Formula  System  Method  Remark  Lower limit of log10 of the uptake rate on oxidised Ru over that on SiO2 (250 °C)  Upper limit of log10 of the uptake rate on oxidised Ru over that on SiO2 (250 °C)
disordered RuO2 layer on Ru(0001), with 3.8 OH per nm² (a model of ruthenium's native oxide) versus amorphous SiO2 with 4.1 OH per nm²  initial uptake of MoCl5 after the inhibitor (dimethylamino)trimethylsilane (100 Pa; a layer with a one-molecule gap in each cell wherever it stays), partial pressure of the precursor: 10 Pa  transition-state theory on optB88-vdW//r²SCAN+rVV10 (no better than guessing on published processes)  r2SCAN+rVV10 missed its lab check on sticking probabilities; first steps on ideal surfaces, not a film's selectivity; one patch of a glass that a learned potential made; the limits are for a further step that takes 1 s or no time; the slab has a lower form; this approach missed its lab check on selectivity; uptake on oxidised Ru may be too low  0.7  5.6